Calculated properties

1. La2RuZn3 (space group No. 166): SevenNet-0 (machine-learned potential) (remark: doubtful: it relaxed to a cell whose proportions differ from the given one's by over 8%) bulk modulus 79 GPa